Computed values

| crystal | system | method | remark | result |
|---|---|---|---|---|
| non-crystalline HfO$_{2}$ confined between the (001) faces of two Ti$_{3}$AlC electrodes | Al atom (bonded to 8 Ti at 2.85 to 3.13 Å and 1 Hf at 3.30 Å; 1.7 Å from the defect's centre; in the electrode's outer plane) at an O vacancy (1.8 Å into the amorphous HfO2 from the electrode's outer plane) in a stack | PBEsol ΔSCF on r²SCAN geometries | atoms' shifts narrowly missed their lab check; one small model of the interface; the stack's own moments are left out | Al 2p core-level binding energy referenced to E$_{F}$ and calibrated against one experimental peak 72.79 eV |
| sandwich of non-crystalline Al$_{2}$O$_{3}$ between TaN(001) slabs (oxygen content raised by 4.8 atoms per nm²) | Al atom (bonded to 5 O at 1.80 to 2.06 Å and 1 N at 1.99 Å; 2.1 Å into the amorphous Al2O3 from the electrode's outer plane) in a stack | PBEsol ΔSCF on r²SCAN geometries | atoms' shifts narrowly missed their lab check; one small model of the interface; the stack has a lower, rebuilt form; the oxide's binding energies are probably too high | Al 2p core-level binding energy referenced to E$_{F}$ and calibrated against one experimental peak 75.00 eV |
| sandwich of non-crystalline Al$_{2}$O$_{3}$ between TiN(001) slabs (oxygen content raised by 5.2 atoms per nm²) | Al atom (bonded to 5 O at 1.75 to 1.99 Å; 4.0 Å into the amorphous Al2O3 from the electrode's outer plane) in a stack | LAK ΔSCF on r²SCAN geometries | atoms' shifts narrowly missed their lab check; one small model of the interface; the stack has a lower, rebuilt form; the oxide's binding energies are probably too high | Al 2p core-level binding energy referenced to E$_{F}$ and calibrated against one experimental peak 74.13 eV |
| amorphous Al$_{2}$O$_{3}$ on the ($\bar{2}$01) surface of β-Ga$_{2}$O$_{3}$ | mean line of the regular Al atoms inside the amorphous Al2O3 in a stack | HSE06 ΔSCF | one small model of the interface; the glass has partly ordered | core-level Al 2p binding energy (from the valence band maximum of β-Ga2O3, calibrated to one measured line) 71.38 eV |
| monoclinic ZrO2(010) between TiN(001) electrodes with 5.5 more O per nm² | added Al atom (bonded to 5 O at 1.75 to 2.08 Å; 3.4 Å into the monoclinic ZrO2(010) from the electrode's outer plane) at Al on Zr's site (3.4 Å into the monoclinic ZrO2(010) from the electrode's outer plane) in a stack | LAK ΔSCF on r²SCAN geometries | atoms' shifts narrowly missed their lab check; one small model of the interface; includes a wider rearrangement of the stack; atoms move off their sites; the oxide's binding energies are probably too high | Al 2p core-level binding energy referenced to E$_{F}$ and calibrated against one experimental peak 74.41 eV |
| Si$_{3}$N$_{4}$ on the polar planes of Al$_{0.25}$Ga$_{0.75}$N | mean line of the regular Al atoms inside the Al0.25Ga0.75N in a stack | HSE06 ΔSCF | one small model of the interface | E$_{B}$(Al 2p) vs. Al$_{0.25}$Ga$_{0.75}$N VBM, calibrated on one measured line 71.43 eV |
| Al$_{2}$O$_{3}$ on the Ga-terminated GaAs(001) surface | mean line of the regular Al atoms inside the amorphous Al2O3 in a stack | r²SCAN ΔSCF on HSE06 geometries | one small model of the interface | E$_{B}$(Al 2p) vs. GaAs VBM, calibrated on one measured line 74.91 eV |
| ZrO$_{2}$ on Al$_{2}$O$_{3}$ (both amorphous) | mean line of the regular Al atoms inside the amorphous Al2O3 in a stack | HSE06 ΔSCF | one small model of the interface | Al 2p core-level binding energy referenced to the a-ZrO$_{2}$ VBM (calibrated against one experimental line) 71.80 eV |
| SiO$_{2}$ on the polar planes of Al$_{0.25}$Ga$_{0.75}$N | mean line of the regular Al atoms inside the Al0.25Ga0.75N in a stack | HSE06 ΔSCF | one small model of the interface | E$_{B}$(Al 2p) vs. Al$_{0.25}$Ga$_{0.75}$N VBM, calibrated on one measured line 71.51 eV |
| pair of Pt(111) electrodes separated by amorphous Al$_{2}$O$_{3}$ | Al atom (bonded to 3 O at 1.75 to 1.80 Å and 2 Pt at 2.55 to 2.73 Å; 2.2 Å into the amorphous Al2O3 from the electrode's outer plane) in a stack | r²SCAN ΔSCF | atoms' shifts narrowly missed their lab check; one small model of the interface; the oxide's binding energies are probably too high | Al 2p core-level binding energy referenced to E$_{F}$ and calibrated against one experimental peak 73.27 eV |
| orthorhombic Hf$_{0.5}$Zr$_{0.5}$O$_{2}$ thin film between (111)-oriented TiN electrodes, with 5.6 additional oxygen atoms per square nanometer | added Al atom (bonded to 2 O at 1.85 to 2.11 Å, 2 N at 1.95 to 2.04 Å and 1 Ti at 2.96 Å; in the electrode's outer plane that the polarization points towards) at Al on N's site (in the electrode's outer plane that the polarization points towards) in a stack | LAK ΔSCF on r²SCAN geometries | atoms' shifts narrowly missed their lab check; one small model of the interface; the oxide has a head-to-head domain wall; includes a wider rearrangement of the stack; atoms move off their sites; the oxide's binding energies are probably too high | Al 2p core-level binding energy referenced to E$_{F}$ and calibrated against one experimental peak 74.32 eV |
| monoclinic HfO$_{2}$(010) film with W(110) top and bottom electrodes and 5.6 × 10¹⁴ cm⁻² of extra oxygen | added Al atom (bonded to 1 O at 1.87 Å and 10 W at 2.69 to 3.19 Å; in the electrode's outer plane) at Al on W's site (in the electrode's outer plane) in a stack | r²SCAN ΔSCF | atoms' shifts narrowly missed their lab check; one small model of the interface; the oxide's binding energies are probably too high | Al 2p core-level binding energy referenced to E$_{F}$ and calibrated against one experimental peak 72.74 eV |
| amorphous Al$_{2}$O$_{3}$ sandwiched between Mo(110) electrodes with 6.2 additional O atoms/nm² | Al atom (bonded to 6 O at 1.87 to 2.09 Å; bonded to the added O; 3.3 Å into the amorphous Al2O3 from the electrode's outer plane) at interstitial O (3.5 Å into the amorphous Al2O3 from the electrode's outer plane) in a stack | PBEsol ΔSCF on r²SCAN geometries | atoms' shifts narrowly missed their lab check; one small model of the interface; the stack has a lower, rebuilt form; includes a wider rearrangement of the stack; the oxide's binding energies are probably too high | Al 2p core-level binding energy referenced to E$_{F}$ and calibrated against one experimental peak 75.16 eV |
| amorphous HfO2 on amorphous InGaZnO4 | added Al atom (bonded to 4 O at 1.74 to 1.82 Å; 6.4 Å into the amorphous InGaZnO4 from the interface) at Al on Ga's site with added H (charge +1; 6.1 Å into the amorphous InGaZnO4 from the interface) in a stack | PBEsol ΔSCF on HSE06 geometries | atoms' shifts narrowly missed their lab check; one small model of the interface | Al 2p core-level binding energy referenced to the a-InGaZnO$_{4}$ VBM (calibrated against one experimental line) 73.03 eV |
| HfO$_{2}$ on Al$_{2}$O$_{3}$ (both amorphous) | mean line of the regular Al atoms inside the amorphous Al2O3 in a stack | PBEsol ΔSCF on HSE06 geometries | one small model of the interface | Al 2p core-level binding energy referenced to the a-HfO$_{2}$ VBM (calibrated against one experimental line) 72.93 eV |
| pair of W(110) electrodes separated by amorphous Al$_{2}$O$_{3}$ | Al atom (bonded to 6 O at 1.82 to 2.19 Å; 3.3 Å into the amorphous Al2O3 from the electrode's outer plane) in a stack | PBEsol ΔSCF on r²SCAN geometries | atoms' shifts narrowly missed their lab check; one small model of the interface; the stack has a lower, rebuilt form; the oxide's binding energies are probably too high | Al 2p core-level binding energy referenced to E$_{F}$ and calibrated against one experimental peak 75.33 eV |
| amorphous HfO2 between TiN(001) electrodes with 5.2 more O per nm² | added Al atom (bonded to 5 O at 1.76 to 1.92 Å; 3.1 Å into the amorphous HfO2 from the electrode's outer plane) at Al on Hf's site (3.1 Å into the amorphous HfO2 from the electrode's outer plane) in a stack | r²SCAN ΔSCF | atoms' shifts narrowly missed their lab check; one small model of the interface; the stack has a lower, rebuilt form; includes a wider rearrangement of the stack; the oxide's binding energies are probably too high | Al 2p core-level binding energy referenced to E$_{F}$ and calibrated against one experimental peak 73.95 eV |
| amorphous Al2O3 between Ru(0001) electrodes | Al atom (bonded to 3 O at 1.74 to 1.86 Å and 3 Ru at 2.60 to 2.73 Å; 2.1 Å into the amorphous Al2O3 from the electrode's outer plane) in a stack | PBEsol ΔSCF on r²SCAN geometries | atoms' shifts narrowly missed their lab check; one small model of the interface; the stack has a lower, rebuilt form; the oxide's binding energies are probably too high | Al 2p core-level binding energy referenced to E$_{F}$ and calibrated against one experimental peak 73.44 eV |